DFT results

DFT (LDA) predicts that TlAsF6 (#148) (+3% equibiaxial strain in (11-20)) has a calculated E_g of 4.86 eV.
DFT (r2SCAN) gives the barium iridium germanide BaIrGe (#129) (biaxially strained by +3% in the (001) plane, cell otherwise fixed) a lowest Γ-point phonon frequency excluding acoustic modes (imaginary reported as negative) of 62.96 1/cm.
WC predicts that the cadmium tin nitride CdSnN2 (#122) has a lowest Γ-point phonon frequency excluding acoustic modes (imaginary reported as negative) of 98.01 1/cm.
hybrid DFT (HSE06) predicts that InGa3P3As (P3m1) has a calculated E_g of 1.51 eV.